Within PET-MAD-S 1.6 (machine-learned potential), Pt$_4$SnSi$_3$S$_4$ (space group P1) is found to have a Hill shear modulus of 80.91 GPa, a Hill-averaged Young's modulus of 203.7 GPa, a maximum zone-centre phonon frequency ω$_{max}$ of the modelled cell of 407.9 cm-1, an enthalpy of mixing ΔH$_{mix}$ from the Pca21 end members PtSiS and PtSnS of 36.59 meV atom⁻¹, a ν$_H$ of 0.259 and a longitudinal wave velocity of the polycrystalline aggregate of 5.277 km s⁻¹.
Within r²SCAN, Sr$_2$Li$_2$HfSe$_5$ (space group C2/m) (-1% biaxial strain in the (001) plane) is found to have a volume of 24 Å3/atom.